{"formula": "gas-phase dissociation Hf(CH2tBu)Cl3 → HfCl3 + CH2tBu", "xc": "B2GP-PLYP-D3(BJ)//ωB97X-D3(BJ)", "remark": "not checked against measurements", "bond dissociation energy at 0 K [eV]": 3.31}
{"formula": "4H-silicon carbide", "case": "Cᵢ-Hᵢ complex, 4H polytype, charge 0, Cs symmetry, atom: the defect's C, with 1 H, 1 C and 2 Si as neighbours", "xc": "r2SCAN", "single-atom (Einstein) wavenumber (stiffest axis, with all other atoms held) [cm-1]": 1068, "single-atom (Einstein) wavenumber (middle axis, with all other atoms held) [cm-1]": 917, "single-atom (Einstein) wavenumber (softest axis, with all other atoms held) [cm-1]": 898}